Computed values

r²SCAN+rVV10 predicts that the etch step (*O)SiF2(CH3) + HF(g) + NH3(g) → *OH + NH3(g) + SiF3(CH3)(g) (HF breaking the last Si-O back bond, with NH3 as the proton's relay) on single-silanol-terminated (101) surface of α-cristobalite SiO$_{2}$ with a hydroxyl density of 4.9 nm⁻² (supercell cross-section 1.63 nm²) (remark: a proton is already shared or passed in the adsorbed state; the saddle covers only a later part of the step) has a zero-point vibrational energy (ZPVE) correction to the barrier height from the adsorbed state of -0.04 eV.